Task: estimate the r²SCAN result for PdF4 [P212121].
Answer: b-axis hole mass mh,b 4.0 m_e, hole eff. mass (a direction) 10 m_e and hole effective mass along [001] 16 m_e

Q: What does r²SCAN give for GaFeCrC [P-3m1]?
A: The Cr 3d PDOS at EF (states/eV/Cr atom) is 0.16, the Fe 3d PDOS at EF (states/eV/Fe atom) is 0.29, the Ga 4s PDOS at EF (states/eV/Ga atom) is 0.013, the Ga 4p PDOS at EF (states/eV/Ga atom) is 0.072 and the C 2p PDOS at EF (states/eV/C atom) is 0.023.

Q: What does r²SCAN give for Ni2AgS4 [Fd-3m]?
A: The C_abs/V of a small sphere in water (400–700 nm) is 21 μm²/μm³ and the C_abs/V of a small sphere in water (700–1350 nm) is 6.9 μm²/μm³.

Q: What does r²SCAN give for Sc2CuSi2 [C2/m]?
A: The plasma energy is 2.76 eV, the Fermi-surface rms average of vF is 2.98 ×10⁵ m/s, the λ × ρ0 is 22.4 ×10⁻¹⁶ Ω m², the lowest Drude plasma frequency is 2.41 eV, the largest principal plasma frequency is 3.21 eV and the resistivity–mean free path product along the best axis is 17.2 ×10⁻¹⁶ Ω m².

Q: What does r²SCAN shifted to the HSE06 gap give for ordered Mg0.5Cd0.5S [C2/m]?
A: The n(589 nm) at 20° from c is 2.27, the real part of the refractive index for E ∥ b at 589 nm is 2.28 and the refractive index at 589 nm in a direction 53° from the a axis is 2.33.

Q: What does r²SCAN give for CuTi3C [Cmcm]?
A: The Vzz at the Cu nucleus is -3.33 ×10²¹ V/m², the η of the EFG at Cu is 0.95, the magnitude of e²qQ/h at the Cu site is 17.7 MHz, the position of the highest-frequency peak in the copper NQR spectrum is 10.1 MHz, the Vzz at the C nucleus is 0.30 ×10²¹ V/m² and the η of the EFG at C is 0.64.

Q: What does r²SCAN+U give for TiMn3MgO8 [P1]?
A: The energy separation to the next valence band of the same spin is 0.10 eV.

Task: estimate the r²SCAN+rVV10 result for Ga2Li2Te3Se [C2].
Answer: volume 27.7 A^3/atom

Q: What does r²SCAN+rVV10 give for NH6O2F [Pnma]?
A: The mean atoms-in-molecules (AIM) charge on N is -1.21 e, the mean atoms-in-molecules (AIM) charge on H is 0.56 e, the mean atoms-in-molecules (AIM) charge on O is -0.67 e and the mean atoms-in-molecules (AIM) charge on F is -0.80 e.

Q: What does r²SCAN give for Sr2SnS3F2 [Pnma]?
A: The Pugh's ratio B/G is 1.75, the longitudinal speed of sound is 4.59 km s⁻¹, the transverse sound velocity is 2.61 km s⁻¹, the average sound velocity is 2.91 km s⁻¹, the ΘD is 313 K and the lower limit of lattice thermal conductivity is 0.72 W/m·K.

Q: What does r²SCAN give for Zn17MgSc [R3m]?
A: The mean atoms-in-molecules (AIM) charge on Sc is 1.52 e, the mean atoms-in-molecules (AIM) charge on Mg is 1.59 e and the mean atoms-in-molecules (AIM) charge on Zn is -0.18 e.

Task: estimate the r²SCAN result for Au3Sb [Cmcm].
Answer: width of the hyperbolic region 0.00 eV and average interband ε₂ between 800 and 2500 nm 50

Task: estimate the r²SCAN result for Ag3PdCa6 [P2_1/m].
Answer: average atomic basin volume of calcium from Bader analysis 18.5 Å3, average atomic basin volume of palladium from Bader analysis 42.3 Å3 and average atomic basin volume of silver from Bader analysis 47.5 Å3

Task: estimate the r²SCAN+rVV10 result for BeICl [C2/m].
Answer: enthalpy of formation -1.15 eV atom⁻¹

Task: estimate the r²SCAN result for AlCr2VS6 [R3].
Answer: Pugh's ratio B/G 1.80, longitudinal speed of sound 7.10 km s⁻¹, transverse sound velocity 4.01 km s⁻¹, average sound velocity 4.46 km s⁻¹, ΘD 514 K and lower limit of lattice thermal conductivity 1.3 W/m·K

Q: What does r²SCAN+rVV10 give for In3Y2NdSe6 [C2/m] (remark: 4f levels left out)?
A: The computed Eg^dir is 1.36 eV.